First-principles data

| formula | space group | case | functional | remark | energy of the lowest plasmon for the best-conducting or the mean polarisation [eV] |
|---|---|---|---|---|---|
| orthorhombic Y5Pt2In4 | No. 55 | - | r2SCAN, for the best-conducting or the mean polarisation | above a zero of ε1 at 1.72 eV that is too damped to count | 12.77 |
| rhombohedral Sc3ZrTiN5 | No. 160 | - | r2SCAN, for the best-conducting or the mean polarisation | - | 1.98 |
| trigonal Ga2TaO3 | No. 162 | - | r2SCAN+rVV10, for the best-conducting or the mean polarisation | - | 4.20 |
| Ca2La2TeSe3 | R-3m | - | r2SCAN+rVV10, for the best-conducting or the mean polarisation | - | 1.52 |
| cubic MnTi2O4 | No. 227 | - | r2SCAN, for the best-conducting or the mean polarisation | - | 1.50 |
| Cu3Ge15O26 | P1 | - | r2SCAN, for the best-conducting or the mean polarisation | above a zero of ε1 at 0.32 eV that is too damped to count | 22.35 |
| trigonal Ta4Be2C5 | No. 164 | wavelength: 633, thickness: 10 | r2SCAN, for the best-conducting or the mean polarisation | above a zero of ε1 at 2.61 eV that is too damped to count | 23.72 |
| orthorhombic Zr3Se4 | No. 65 | - | r2SCAN+rVV10, for the best-conducting or the mean polarisation | above a zero of ε1 at 2.23 eV that is too damped to count | 19.32 |
| Sc4SbSeBr4 | P2/c | - | r2SCAN, for the best-conducting or the mean polarisation | above a zero of ε1 at 0.29 eV that is too damped to count | 1.89 |